We ran rev-vdW-DF2 on Au adatom on free-standing monolayer MoSi2N4 (remark: such values missed their lab check) and found that its transition level above valence band (+1/0) is -0.11 eV, its transition level below conduction band (+1/0) is 1.88 eV, its transition level relative to the vacuum level (+1/0) is -5.69 eV, its transition level above valence band (0/-1) is 0.86 eV, its transition level below conduction band (0/-1) is 0.91 eV and its transition level relative to the vacuum level (0/-1) is -4.72 eV.